Computed values

With DD-RSH-CAM, we obtain for an interstitial Si atom in CuAu-I Ga$_{0.5}$Al$_{0.5}$As (alloy with ordered site occupancies) a Si–Ga nearest-neighbour bond length for charge +2 of 2.65 Å and a Si–As nearest-neighbour bond length for charge 0 of 2.38 Å.